reaction Mo(PhEt)2* → Mo(cyclo[C(CHCH3)CHCHCHCHCH])(PhEt)* + H* on Mo(110) precovered with 1.1 PhEt per nm², 1.75 nm² cell, PhEt: ethylbenzene; harmonic transition-state theory on optB88-vdW//rev-vdW-DF2 (remark: the same calculation in rev-vdW-DF2 missed its lab check on clean surfaces' barriers; any barrier to entering the layer is left out; may be too fast, as any rise to the separated fragments isn't counted); log10 of the reactive sticking probability at 300 °C, assuming no blocking by the layer: 0.0